We ran r²SCAN on CuAsN2 (I-42d, tetragonal) (lattice fixed to that of CuPN2) and found that its elastic stiffness coefficient c11 is 385.4 GPa, its elastic stiffness coefficient c12 is 336.0 GPa, its elastic stiffness coefficient c13 is 317.7 GPa, its elastic stiffness coefficient c33 is 370.7 GPa and its elastic stiffness coefficient c44 is -14.19 GPa.
We ran SevenNet-l3i5 (machine-learned potential) on HfTi3Ge2 (P-3m1, trigonal) and found that its elastic stiffness coefficient c11 is 124.3 GPa, its elastic stiffness coefficient c12 is 163.0 GPa, its elastic stiffness coefficient c13 is 72.76 GPa, its elastic stiffness coefficient c33 is 267.2 GPa and its elastic stiffness coefficient c44 is 18.97 GPa.
We ran N12 on Cs4Rb2SbP (P-6m2) (on the lattice of Cs4K2SbP) and found that its elastic stiffness coefficient c11 is -0.48 GPa, its elastic stiffness coefficient c12 is 32.01 GPa, its elastic stiffness coefficient c13 is 5.59 GPa, its elastic stiffness coefficient c33 is 17.96 GPa and its elastic stiffness coefficient c44 is 4.79 GPa.
We ran r²SCAN on ZrMoSi2C4 (P3m1, trigonal) (remark: doubtful: the cell is unstable against strain in DFT) and found that its elastic stiffness coefficient c11 is 320.2 GPa, its elastic stiffness coefficient c12 is 118.0 GPa, its elastic stiffness coefficient c13 is 120.2 GPa, its elastic stiffness coefficient c33 is 362.1 GPa and its elastic stiffness coefficient c44 is -8.36 GPa.
When InGe2 (I4/mmm) is calculated with MACE-MPA-0 (machine-learned potential) (remark: doubtful: it relaxed to a cell whose proportions differ from the given one's by over 8%), the elastic stiffness coefficient c11 is 40.55 GPa, the elastic stiffness coefficient c12 is 48.06 GPa, the elastic stiffness coefficient c13 is 42.15 GPa, the elastic stiffness coefficient c33 is 46.17 GPa and the elastic stiffness coefficient c44 is 3.13 GPa.
We ran HSE on Nb7Mo (I4/mmm, tetragonal) (remark: doubtful: the k-mesh, or the interpolation on it, may be too coarse) and found that its elastic stiffness coefficient c11 is 196.5 GPa, its elastic stiffness coefficient c12 is 232.4 GPa and its elastic stiffness coefficient c44 is -7.55 GPa.
We ran rigid-ion Morse (force field) on Ba2ZnO3 (P-3m1, trigonal) (remark: doubtful: it relaxed to a cell whose proportions differ from the given one's by over 8%) and found that its elastic stiffness coefficient c11 is 24.17 GPa, its elastic stiffness coefficient c12 is 119.8 GPa, its elastic stiffness coefficient c13 is 54.48 GPa, its elastic stiffness coefficient c33 is 155.3 GPa and its elastic stiffness coefficient c44 is 45.38 GPa.
We ran MACE-MPA-0 (machine-learned potential) on Co2Pb5 (R-3m) (on the lattice of Pt2Pb5) and found that its elastic stiffness coefficient c11 is 39.09 GPa, its elastic stiffness coefficient c12 is 17.98 GPa, its elastic stiffness coefficient c13 is 25.64 GPa, its elastic stiffness coefficient c33 is 18.55 GPa and its elastic stiffness coefficient c44 is 19.04 GPa.
We ran MACE-MPA-0 (machine-learned potential) on MnPt2Ga (Fm-3m, cubic) (remark: doubtful: the cell is unstable against strain in DFT) and found that its elastic stiffness coefficient c11 is 147.0 GPa, its elastic stiffness coefficient c12 is 206.6 GPa and its elastic stiffness coefficient c44 is 65.55 GPa.
When CoIrCuZn (F-43m) is calculated with PET-OMat-S (machine-learned potential), the elastic stiffness coefficient c11 is 171.4 GPa, the elastic stiffness coefficient c12 is 192.6 GPa and the elastic stiffness coefficient c44 is 101.1 GPa.
We ran r²SCAN on PbCdSe2 (I-42d, tetragonal) (remark: doubtful: the cell is unstable against strain in DFT) and found that its elastic stiffness coefficient c11 is 50.85 GPa, its elastic stiffness coefficient c12 is 41.11 GPa, its elastic stiffness coefficient c13 is 38.76 GPa, its elastic stiffness coefficient c33 is 38.76 GPa and its elastic stiffness coefficient c44 is -2.15 GPa.
When Ni5FeCo4 (P4/mmm, tetragonal) (lattice fixed to that of Mn5FeCo4) is calculated with SevenNet-l3i5 (machine-learned potential), the elastic stiffness coefficient c11 is 154.0 GPa, the elastic stiffness coefficient c12 is 244.9 GPa, the elastic stiffness coefficient c13 is 223.5 GPa, the elastic stiffness coefficient c33 is 216.8 GPa and the elastic stiffness coefficient c44 is 166.0 GPa.